## clean silicon (111)-2×2 with adatoms, band of the symmetric Si-Cl stretch of Cl bonded to Si (mixed with the Si-Si stretch of SiH bonded to two Cl and Si; one mode per cell) at the reacting site after the step SiH2Cl2(g) → SiHCl2* + H* (at an adatom and the nearest rest atom (bare Si and bare Si)), cell area 1.5 nm²
rev-vdW-DF2 results
remark: the product may have lower forms
mean length of the stretching bonds: 2.074 Å

## 4H-SiC (space group P63mc), Si on C's site next to a vacancy of C, on the quasi-cubic site of C and the quasi-cubic site of C, net spin 1 μB at charge -1 and 0 μB at charge -2
HSE06 + one-dimensional multiphonon theory results
remark: the same atoms are lower as another defect; it has rearranged away from the named sites; the carrier changes its orbital on the way; one vibration describes it poorly; such values missed their lab check badly, and real capture can be far faster
direct multiphonon capture cross-section at 300 K (electron capture at charge -1): 1.4e-20 cm²
direct multiphonon capture cross-section at 450 K (electron capture at charge -1): 6e-19 cm²
direct multiphonon capture coefficient at 300 K (electron capture at charge -1): 2.7e-13 cm³/s
activation energy of the capture cross-section near 300 K (electron capture at charge -1): 0.29 eV